Simulation summary

Within DFT-r2SCAN, EuCu3O4 (Pm-3n) is found to have a mass per unit volume of 7.50 g/cm³, a decomposition energy ΔEd (compound minus competing phases) of 13 meV per atom, a cohesive energy of the solid of 4.61 eV atom⁻¹ and an electronic density of states at the Fermi level N(EF) of 0.66 per eV per atom. Within DFT-PBE, Li10Be2O7 (P1) is found to have a mass per unit volume of 2.02 g/cm³, a decomposition energy ΔEd (compound minus competing phases) of 37 meV per atom and a cohesive energy of the solid of 4.38 eV atom⁻¹.